Q: What does HISS give for a regular Si-N bond near the nitridated SiO₂/4H-SiC interface on either polar face of 4H-SiC (1.2 Å into the 4H-SiC from interface 2, the C face, (000-1), of 4H-SiC against nitrided SiO2, total charge 0, reaction: among the atoms of Si-N + H2O, a step that breaks O-H and forms N-H and Si-O) (remark: one path at one site in one model; not checked against measurements)?
A: The energy of the initial state relative to the neutral site alone and H2O in the gas is 1.09 eV and the energy of the final state relative to the neutral site alone and H2O in the gas is 1.16 eV.

Task: estimate the HISS result for a regular Si-O bond in the interfacial region of orthorhombic HfO₂(100) on amorphous SiO₂ (0.6 Å into the amorphous SiO2 from interface 1, total charge 0, reaction: among the atoms of Si-O + H2O, a step that breaks Hf-O, Hf-O and O-H and forms Hf-O and O-H) (remark: one path at one site in one model; not checked against measurements).
Answer: energy of the initial state relative to the neutral site alone and H2O in the gas -0.97 eV and energy of the final state relative to the neutral site alone and H2O in the gas 0.60 eV